{"compound": "(110)-oriented MoFe₂Pt₃ surface", "space_group": "P4/mmm, #123", "system": "3.8 Å film", "method": "PBEsol", "spin polarization around the Fermi energy [%]": -37.00, "maximum site-projected spin moment [μ_B]": 3.081}
{"compound": "Sc₅SiS₄", "space_group": "I4/m, #87", "system": "substitutional Ga impurity at the Si site, 1 in 4", "method": "HSE06", "remark": "doubtful: it includes the strain energy of another functional's geometry", "substitution energy E_sub [eV]": 0.6}
{"compound": "(010)-oriented Cu₂HfS₃ surface", "space_group": "P2₁/m, #11", "system": "7.3 Å film", "method": "HSE06", "EA [eV]": 3.6}
{"compound": "Bi2Se2Te", "space_group": "R3m", "measured": "Bi2Se2Te (R-3m): formation enthalpy -0.265 eV/atom", "method": "rVV10", "E_f [eV per atom]": -0.3}
{"compound": "triiron aluminide", "space_group": "I4/mmm, #139", "measured": "Fe3Al (Fm-3m): ordered moment 1.46 μB (for Fe, Fe II site, average)", "method": "PBEsol+SOC", "density of electronic states g(E) within roughly 0.2 eV on either side of the Fermi level [states/eV per atom]": 0.890, "maximum site-projected spin moment [μ_B]": 2.315, "magnitude of the largest atomic orbital magnetic moment [μ_B]": 0.065}
{"compound": "Ni₅Si", "space_group": "Cmmm, #65", "system": "neutral missing Ni atom (site 2 of 3), 36-atom cell", "method": "r²SCAN", "density of electronic states g(E) within roughly 0.4 eV on either side of the Fermi level [states/eV per atom]": 0.813, "spin polarization around the Fermi energy [%]": -42.44, "maximum site-projected spin moment [μ_B]": 0.506}
{"compound": "Mg2PtAg3O6", "system": "(010) film, about 14 Å thick ({11-20} on the underlying hexagonal axes), with Ba for the outermost Mg", "method": "LDA", "density of electronic states g(E) within roughly 0.2 eV on either side of the Fermi level [states/eV per atom]": 0.582}
{"compound": "In2Ga3P2Sb3", "space_group": "Cm", "method": "HISS+SOC", "calculated band-gap energy [eV]": 0.8}
{"compound": "(112̄0)-oriented Li₄BaAs₂ surface", "space_group": "R3̄m, #166", "system": "11.1 Å film", "method": "HISS", "calculated E_g (direct) [eV]": 1.812}
{"compound": "Cu₄MnSe₄", "space_group": "I4̄2m, #121", "method": "r²SCAN", "density of electronic states g(E) within roughly 0.4 eV on either side of the Fermi level [states/eV per atom]": 0.476, "spin polarization around the Fermi energy [%]": 42.44, "maximum site-projected spin moment [μ_B]": 3.877}
{"compound": "GaAlSb2", "space_group": "Pmn21", "method": "GW (G0W0@r2SCAN)", "calculated E_g (direct) [eV]": 1.135}
{"compound": "Y₂MnSnO₆", "space_group": "R3, #146", "system": "neutral missing Sn atom, 40-atom cell", "method": "MS0", "total spin magnetic moment of the cell [μ_B]": 16, "maximum site-projected spin moment [μ_B]": 4.277}